First-principles data

When a complex of a gallium substitutional on hafnium and a gallium substitutional on hafnium (Ga(Hf)–Ga(Hf)) in ordered Hf0.5Zr0.5O2 (Pc) (polar orthorhombic phase, Hf and Zr in alternate (001) planes, charge -1, spin 1/2, about C1 symmetry, nucleus: O with 1 Ga at 1.90 Å, 1 Zr at 2.16 Å and 1 Hf at 2.23 Å, 2.88 Å from the atom with the most spin) is calculated with HSE06 (remark: this charge is never the stable one), the isotropic hyperfine interaction with the oxygen-17 nucleus is -5.24 MHz, the ¹⁷O dipolar hyperfine coupling T (A∥ = a_iso + 2T) is -4.94 MHz, the nuclear quadrupole coupling constant of ¹⁷O is -4.07 MHz, the asymmetry parameter η is 0.68, the spin density integrated over the atom's Voronoi cell is 0.026 electrons and the atomic s spin population ρs (PAW sphere) is 0.001 electrons.

When Cl on O's site next to N on O's site in alpha-Al2O3 (R-3c) (charge +1, spin 1/2, about C1 symmetry, nucleus: O with 4 Al at 1.86 to 1.98 Å, 2.71 Å from the atom with the most spin) is calculated with DD-PBE0 on HSE06 geometries, the isotropic hyperfine interaction with the oxygen-17 nucleus is -3.38 MHz, the ¹⁷O dipolar hyperfine coupling T (A∥ = a_iso + 2T) is -2.63 MHz, the nuclear quadrupole coupling constant of ¹⁷O is 2.38 MHz and the spin density integrated over the atom's Voronoi cell is 0.013 electrons.